Computed values

TlLuS2 (R-3m), +2% uniaxial strain along [0001] by PBEsol → V/N 24 Å3/atom